DFT results

Crystal & Symmetry & Functional & Result \\
\hline
CCeMn2Si2 & P4/mmm, tetragonal & r²SCAN & V/N 14.2 Å³ per atom \\
Fe4MnSi2V & R-3m, rhombohedral & r²SCAN & ΔE_f -0.28 eV atom⁻¹ \\